{"compound": "orthorhombic Rb2TiF5(010) surface", "space_group": "Immm, No. 71", "system": "6.3 Å thin film", "method": "r2SCAN", "mean distance to the nearest neighbour [Å]": 2.116, "distance between the film's outermost nuclei [Å]": 5.254, "shortest distance between two atoms [Å]": 1.885}
{"compound": "Hf2Zr3C5", "space_group": "C2/m", "system": "(100) surface, 14.2 Å film", "method": "r2SCAN", "mean distance to the nearest neighbour [Å]": 2.238, "distance between the film's outermost nuclei [Å]": 13.01, "shortest distance between two atoms [Å]": 2.137}
{"compound": "orthorhombic Au3SbBi2(100) surface", "space_group": "Cmcm, No. 63", "system": "6.8 Å thin film", "method": "r2SCAN", "mean distance to the nearest neighbour [Å]": 2.835, "distance between the film's outermost nuclei [Å]": 4.557, "shortest distance between two atoms [Å]": 2.755}
{"compound": "rhombohedral Eu2PBr(11-20) surface", "space_group": "R-3m, No. 166", "system": "4.2 Å thin film", "method": "PBEsol", "mean distance to the nearest neighbour [Å]": 2.796, "distance between the film's outermost nuclei [Å]": 2.418, "shortest distance between two atoms [Å]": 2.742}